At the r2SCAN (VASP, relaxed) level, the B-doped a-Ti0.50(Si,Ge)0.50/Si0.5Ge0.5 junction (dopant in place of Ge at film site 3, adjacent to 5 Ti and 2 Ge, sample 3) shows a segregation energy relative to the bulk of 0.127 eV, a change in electron Schottky barrier height of -0.0264 eV and a V_doped − V_undoped of -0.650 Å³.